Simulation summary

amorphous In-Ga-Zn oxide (In:Ga:Zn = 4:2:3), O atom (bonded to 2 In and 1 Ga; to 2 In and 2 Ga without the defect; 3.03 Å from the defect) at an O vacancy holding one H (charge +1; as H on metal; the missing O was bonded to 1 In, 1 Ga and 1 Zn; nearest metals Ga at 2.0 Å, Zn at 2.0 Å, In at 2.2 Å, In at 3.2 Å and In at 3.3 Å) by LAK on r2SCAN geometries (remark: such values missed their lab check; a learned potential made the glass; includes a lasting rearrangement of the glass) => C_Q(¹⁷O) 4.35 MHz
α-Ti [P63/mmc, No. 194], In–vacancy pair moving on the Ti sublattice, path: the lowest for long-range travel within one plane by RPBE => migration energy barrier 0.62 eV
wurtzite AlN [P63mc, No. 186], Si at the N position (Si_N), charge +1, spin 1, about Cs symmetry, nucleus: N with 4 Al at 1.87 to 1.91 Å, 3.14 Å from the atom with the most spin, mean of 2 alike by DD-PBE0 on HSE06 geometries => a_iso(¹⁴N) 6.20 MHz, ¹⁴N dipolar HFCC A_dip (A∥ = A_iso + 2A_dip) 2.05 MHz, ¹⁴N quadrupole coupling constant e²qQ/h 0.26 MHz, Voronoi atomic spin population ρ 0.076 electrons
amorphous InGaZnO4 (cooled at 3 K/ps), O atom (neighbours Ga at 1.88 Å (which has 3 O), Ga at 1.89 Å (4 O), In at 2.16 Å (5 O); 2.55 Å from the defect) at interstitial H (charge -1; as H on metal; nearest metals Ga at 1.6 Å, In at 2.1 Å, Zn at 2.6 Å, Zn at 3.2 Å and Zn at 3.3 Å) by HSE06 ΔSCF on r2SCAN geometries (remark: not checked against measurements; a learned potential made the glass; usually not the lowest form at this charge; includes a lasting rearrangement of the glass; without the cell's charged background, about 0.2 eV higher per unit of positive charge) => O 1s chemical shift in binding energy, referenced to the average of all O sites in the defect-free film 0.00 eV